First-principles data

[r²SCAN] Cs2NaLiSe2 (#115): electron effective mass = 0.28 m0
[HLE16] Y2VSbO8 (I-4m2) (remark: doubtful): electron effective mass = 1.66 m0
[optB86b-vdW] Mg3CdO4 (#25): electron effective mass = 0.30 m0
[r2SCAN+D3(BJ)] CaLaAsSe (R3m): electron effective mass = 0.35 m0
[r²SCAN] Mg3ZnSe4 (#215): electron effective mass = 0.20 m0
[r²SCAN] Ca2In4S5O3 (#8): electron effective mass = 0.29 m0
[SG4] Na3TaSSe3 (#160): electron effective mass = 2.26 m0
[PBEsol] MgLi2SiSe4 (#31): electron effective mass = 0.25 m0
[HSE06] In2S2Te (I41md): electron effective mass = 0.25 m0
[MS0] Hg2Zn3S5 (R3m): electron effective mass = 0.12 m0
[r²SCAN] BaBi2S6 (#162): electron effective mass = 0.65 m0
[LDA] ScInN2 (#10): electron effective mass = 0.52 m0
[PBEsol] Sr2RuInO6 (#225) (remark: not the ground state; doubtful: the gap is so narrow that the bands may be inverted): electron effective mass = 1.45 m0
[TASK] ScYAl2N4 (#10): electron effective mass = 0.38 m0
[PBEsol] InGaP2O8 (#5): electron effective mass = 0.61 m0
[TASK] CaMg2Te3 (#71): electron effective mass = 0.41 m0
[r²SCAN] Ti2SnO6 (#162): electron effective mass = 0.85 m0
[mTASK] CdTiSeO6 (#149): electron effective mass = 0.57 m0
[r²SCAN] Ca2BiSbO6 (R-3): electron effective mass = 0.60 m0
[r²SCAN] SrMgTi2SnO8 (#8) (remark: doubtful): electron effective mass = 2.23 m0
[r²SCAN] BeZn4Se3Te2 (#44): electron effective mass = 0.16 m0
[HSE06] Hg2Zn5S5Te2 (R3m): electron effective mass = 0.14 m0
[r²SCAN] KSnH (#11): electron effective mass = 0.16 m0
[HSE06] Cu2ZnIn2Se5 (#8): electron effective mass = 0.09 m0